First-principles data

At the HSE06@PBE level, ordered Ga0.2Al0.8As in I-4, #82 (on the lattice of GaAl4P5) shows a calculated direct gap E_g,dir of 2.503 eV.
At the DFT-PBE level, ordered Hg0.25Cd0.75S0.5Se0.5 in P3m1, #156 (+2% biaxial strain in the (0001) plane) shows a calculated direct gap E_g,dir of 0.211 eV.
According to HSE06@PBE, ordered Ge1.5Si1.5N4 in Pm, #6 (+0.75% biaxial strain in the (001) plane) has a calculated direct gap E_g,dir of 4.824 eV.
According to DFT-HSE06, a sheet of SnAs2Se2Te2 has a calculated direct gap E_g,dir of 0.685 eV.
According to DFT (LDA), MgSn2O3 in P4/nmm, #129 (-2.25% biaxial strain in the (001) plane) has a calculated direct gap E_g,dir of 0.978 eV.
According to HSE06@PBE, SnGe2Si3N8 in Pm (-3% uniaxial strain along [100], other dimensions held) has a calculated direct gap E_g,dir of 4.276 eV.
At the HSE06@PBE level, Ag2AlInTe4 in I-4 (+1.6% biaxial strain in the (001) plane, other dimensions held) shows a calculated direct gap E_g,dir of 1.283 eV.
According to DFT-PBEsol, a sheet of lead chloride (PbCl2) has a calculated direct gap E_g,dir of 3.587 eV.
At the HSE06@PBE level, Sr2ZnS3 in Pnma (-2.4% biaxial strain in the (001) plane) shows a calculated direct gap E_g,dir of 3.552 eV.
According to GW (G₀W₀@PBE), LaYAl2O6 in P4/mmm has a calculated direct gap E_g,dir of 4.739 eV.
At the GW (G₀W₀@PBE) level, SnHfO4 in Cmmm, #65 shows a calculated direct gap E_g,dir of 3.687 eV.
According to DFT-PBEsol, tin niobate (SnNb2O6) in R3, #146 has a calculated direct gap E_g,dir of 2.167 eV.
According to DFT-r2SCAN, ordered Ga0.5Al0.5BN2 in Amm2, #38 (+2% uniaxial strain along [100], other dimensions held) has a calculated direct gap E_g,dir of 3.682 eV.
Measurements on PbS (rocksalt, Fm-3m) at ambient pressure find a smallest direct gap of 0.41 eV (300 K). At the GW (G₀W₀@PBE) level, B1 lead sulfide (at 1 GPa) shows a calculated direct gap E_g,dir of 0.690 eV.
Experimentally, unstrained HfO2 (phase not stated) has a smallest direct gap of 5.9 eV. At the DFT (LDA) level, OII-hafnium oxide (-2.25% biaxial strain in the (100) plane, other dimensions held) shows a calculated direct gap E_g,dir of 3.120 eV.
According to DFT-PBEsol, ordered Ga0.5Al0.5Sb in R3m, #160 has a calculated direct gap E_g,dir of 0.292 eV.
As measured, CaSe (Fm-3m) has a smallest direct gap of 4.9 eV (NaCl type, single crystal, 2 K, direct gap at X point). At the MS2 level, rock salt calcium selenide shows a calculated direct gap E_g,dir of 3.423 eV.
According to PBE0@PBE, MgCdS2 in R-3m (-1.5% biaxial strain in the (0001) plane) has a calculated direct gap E_g,dir of 3.309 eV.
At the PBEsol0 level, ordered Sn0.5Ge0.5S0.25Se0.25Te0.5 in Pm, #6 shows a calculated direct gap E_g,dir of 1.193 eV.
According to PBE0@PBE, MgCdSe2 in R3m (+1% biaxial strain in the (10-10) plane, other dimensions held) has a calculated direct gap E_g,dir of 2.650 eV.
According to DFT-PBE, La2MgO4 in I4/mmm, #139 has a calculated direct gap E_g,dir of 2.666 eV.
At the DFT-r2SCAN level, ordered NaCl0.8Br0.2 in R-3m, #166 (-2.25% biaxial strain in the (0001) plane) shows a calculated direct gap E_g,dir of 5.107 eV.
Measurements on YFeO3 (Pnma) find a band gap of 2.6 eV (n-type). According to PBE+U, yttrium orthoferrite (YFeO3) in R-3, #148 has a calculated direct gap E_g,dir of 2.965 eV.
At the DFT-PBE level, PbSi9 in I-4, #82 (+3.6% shear strain between [110] and [001]) shows a calculated direct gap E_g,dir of 0.959 eV.